Formula & Case & Method & Remark & Result \\
\hline
rutile-phase TiO$_2$ containing 2 Gd in place of Ti and 1 vacant O site per 16 formula units & minimum-energy configuration among those tried, relaxed to σ = 0, SG P1, ideal rutile axes a ≤ b, one domain, 0 K, constant strain & r²SCAN+rVV10 with PBEsol's Born charges and ε∞ & this method missed its lab check; the rutile cell is partly reconstructed; the rutile cell can't hold a distortion that may lower it; the cell is polar, so this may be a frozen ferroelectric's response; undoped rutile TiO2 comes out much too soft & mean static permittivity 80.9; static permittivity along a 70.8; static permittivity along b 61.8; static permittivity along c 110 \\
monoclinic HfO$_2$, space group P21/c & epitaxial constraint: polar phase (101), biaxial strain -2%, orientation chosen by lowest energy for this phase & r²SCAN+rVV10 & not checked against measurements; the monoclinic phase is strongly distorted & mean static permittivity (at fixed strain) 29.3; static permittivity normal to the film (at fixed strain, with its long axis at about 45° to the film's normal, its twofold axis in the film's plane and the normal within its acute angle) 21.6; mean optical permittivity 4.56; lowest principal static permittivity (at fixed strain) 15.5; middle principal static permittivity (at fixed strain) 22.9; highest principal static permittivity (at fixed strain) 49.5 \\
perovskite-phase LaLuO$_3$ & (001) film, +1% epitaxial strain, P21/m phase, pseudocubic a ≤ b, monodomain, at constant strain and T = 0 K & PBEsol & not checked against measurements & mean static permittivity 32.3; static permittivity normal to the film 27.2; static permittivity along a 31.4; static permittivity along b 38.2; static permittivity along c 27.2 \\
O-deficient Ge-doped monoclinic ZrO$_2$ (P21/c), 3.12% of cations replaced by Ge and 1.56% of O sites vacant without charge compensation & fully relaxed, single Zr$_{31}$GeO$_{63}$ SQS & PBEsol & not checked against measurements & mean static permittivity (at fixed strain) 20.7; mean optical permittivity 5.36; lowest principal static permittivity (at fixed strain) 17.4; middle principal static permittivity (at fixed strain) 21.6; highest principal static permittivity (at fixed strain) 23.2 \\
TiO$_2$:La,W (rutile, 2 La_Ti + 1 W_Ti in 8 f.u.) & minimum-energy configuration among those tried, relaxed to σ = 0, SG P1, ideal rutile axes a ≤ b, one domain, 0 K, constant strain & PBEsol & the same calculation in r2SCAN+rVV10 missed its lab check; the rutile cell is partly reconstructed; undoped rutile TiO2 comes out much too soft & mean static permittivity 27.2; static permittivity along a 29.3; static permittivity along b 30.6; static permittivity along c 21.7 \\
vacancy-compensated Nd-doped HfO$_2$ (monoclinic, P21/c) with 6.25% Nd on cation sites and 1.56% vacancies on O sites & epitaxially strained to the (001) plane of the polar phase at -2% biaxial strain, in its own lowest-energy orientation, single Hf$_{30}$Nd$_2$O$_{63}$ SQS & r²SCAN & not checked against measurements & mean static permittivity (at fixed strain) 17.4; static permittivity normal to the film (at fixed strain, with its long axis along the film's normal and its twofold axis in the film's plane) 15.2; mean optical permittivity 4.57; lowest principal static permittivity (at fixed strain) 14.9; middle principal static permittivity (at fixed strain) 18.2; highest principal static permittivity (at fixed strain) 19.1 \\
N-doped tetragonal (P42/nmc) ZrO$_2$ with N on 3.12% of anion sites and charge-compensating O vacancies on 1.56% of O sites & coherent with the polar phase's (111) plane at -2% biaxial strain, in its own energetically preferred orientation, Zr$_{32}$O$_{61}$N$_2$ simulation cell & PBEsol & the same calculation in r2SCAN+rVV10 missed its lab check; the tetragonal cell is distorted, and is tetragonal only on average & mean static permittivity (at fixed strain) 46.2; static permittivity normal to the film (at fixed strain, with its fourfold axis at about 55° to the film's normal) 62.7; lowest principal static permittivity (at fixed strain) 21.2; middle principal static permittivity (at fixed strain) 38.1; highest principal static permittivity (at fixed strain) 79.2 \\
polar orthorhombic (Pca21) Hf$_{0.5}$Zr$_{0.5}$O$_2$ with V on 12.5% of the cation sites and N on 6.25% of the anion sites & fully relaxed, single Hf$_{14}$Zr$_{14}$V$_4$O$_{60}$N$_4$ SQS & LDA & - & mean static permittivity (at fixed strain) 27.5; static permittivity along the long axis a (at fixed strain) 21.4; static permittivity along b (at fixed strain) 30.2; static permittivity along the polar axis c (at fixed strain) 31.0 \\
anatase TiO$_2$ supercell of 8 formula units with 1 Mg and 2 Ta substituting for Ti & lowest-energy configuration found, relaxed at zero stress, space group Cm, ideal anatase axes a ≤ b, single domain, clamped, 0 K & r²SCAN+rVV10 with PBEsol's Born charges and ε∞ & this method missed its lab check; the cell is polar, so this may be a frozen ferroelectric's response & mean static permittivity 53.3; static permittivity along a 65.2; static permittivity along b 74.5; static permittivity along c 20.2 \\
lanthanum and phosphorus co-doped tetragonal-phase Hf$_{0.5}$Zr$_{0.5}$O$_2$ (P42/nmc), at 6.25% and 6.25% of cation sites, respectively & fully relaxed, single Hf$_{14}$Zr$_{14}$La$_2$P$_2$O$_{64}$ SQS & HSE06 & the same calculation in r2SCAN+rVV10 missed its lab check; the tetragonal cell is distorted, and is tetragonal only on average; the cell is held, and may deform if free & mean static permittivity (at fixed strain) 49.8; lowest principal static permittivity (at fixed strain) 25.6; middle principal static permittivity (at fixed strain) 43.7; highest principal static permittivity (at fixed strain) 80.0 \\
monoclinic (P21/c) ZrO2 with Ga on 6.25% of the cation sites and compensating vacancies on 1.56% of the O sites & clamped to the polar phase's (001) plane at +3% biaxial strain, in its own lowest orientation, one quasi-random Zr30Ga2O63 cell & r²SCAN+rVV10 & not checked against measurements & mean static permittivity (at fixed strain) 19.7; static permittivity normal to the film (at fixed strain, with its long axis in the film's plane and its twofold axis in the film's plane) 21.6; mean optical permittivity 4.79; lowest principal static permittivity (at fixed strain) 16.8; middle principal static permittivity (at fixed strain) 20.4; highest principal static permittivity (at fixed strain) 22.0 \\
tetragonal (P42/nmc) HfO2 with Al on 6.25% of the cation sites and compensating vacancies on 1.56% of the O sites & clamped to the polar phase's (001) plane at -1% biaxial strain, in its own lowest orientation, one quasi-random Hf30Al2O63 cell & LDA & the same calculation in r2SCAN+rVV10 missed its lab check; the tetragonal cell is distorted, and is tetragonal only on average & mean static permittivity (at fixed strain) 27.3; static permittivity normal to the film (at fixed strain, with its fourfold axis in the film's plane) 31.1; lowest principal static permittivity (at fixed strain) 20.2; middle principal static permittivity (at fixed strain) 28.8; highest principal static permittivity (at fixed strain) 33.1 \\
tetragonal (P42/nmc) HfO2 with La on 6.25% of the cation sites and Nb on 6.25% of the cation sites & clamped to the polar phase's (001) plane at -2% biaxial strain, in its own lowest orientation, one quasi-random Hf28La2Nb2O64 cell & LDA & the same calculation in r2SCAN+rVV10 missed its lab check; the tetragonal cell is distorted, and is tetragonal only on average & mean static permittivity (at fixed strain) 32.9; static permittivity normal to the film (at fixed strain, with its fourfold axis along the film's normal) 20.0; lowest principal static permittivity (at fixed strain) 20.0; middle principal static permittivity (at fixed strain) 37.5; highest principal static permittivity (at fixed strain) 41.3 \\
ZrO$_2$ with the tetragonal P42/nmc structure & epitaxial constraint: polar phase (001), biaxial strain +2%, orientation chosen by lowest energy for this phase & r²SCAN & the same calculation in r2SCAN+rVV10 missed its lab check; the tetragonal cell is distorted, and is tetragonal only on average & mean static permittivity (at fixed strain) 18.8; static permittivity normal to the film (at fixed strain, with its fourfold axis in the film's plane) 20.7; lowest principal static permittivity (at fixed strain) 14.7; middle principal static permittivity (at fixed strain) 20.4; highest principal static permittivity (at fixed strain) 21.4 \\
tetragonal (P42/nmc) Hf0.5Zr0.5O2 with Yb on 12.5% of the cation sites and compensating vacancies on 3.12% of the O sites & stress-free, one quasi-random Hf14Zr14Yb4O62 cell & HSE06 & the same calculation in r2SCAN+rVV10 missed its lab check; the tetragonal cell is distorted, and is tetragonal only on average & mean static permittivity (at fixed strain) 31.8; lowest principal static permittivity (at fixed strain) 23.9; middle principal static permittivity (at fixed strain) 35.1; highest principal static permittivity (at fixed strain) 36.4 \\
polar orthorhombic (Pca21) HfO$_2$ with Sr on 6.25% of the cation sites and compensating vacancies on 3.12% of the O sites & (001) film, +2% biaxial strain, one Hf$_{30}$Sr$_2$O$_{62}$ SQS & LDA & not checked against measurements & mean static permittivity (at fixed strain) 23.3; static permittivity normal to the film (at fixed strain) 23.7; mean optical permittivity 5.03; static permittivity along the long axis a (at fixed strain) 21.2; static permittivity along b (at fixed strain) 25.0; static permittivity along the polar axis c (at fixed strain) 23.7 \\